When high-temperature BaGeO3 is calculated with HSE06, the theoretical electronic band gap is 5.49 eV.
We ran HSE06 on zinc indium aluminum oxide (ZnInAlO4) in Cmcm, orthorhombic and found that its theoretical electronic band gap is 3.34 eV.
When Zn19Ge(CN2)20 in P1 is calculated with HSE06, the theoretical electronic band gap is 4.27 eV.
When cesium nickel tin telluride (CsNi20Sn4Te8) in Cmmm, orthorhombic is calculated with r2SCAN+rVV10, the theoretical electronic band gap is 0.00 eV.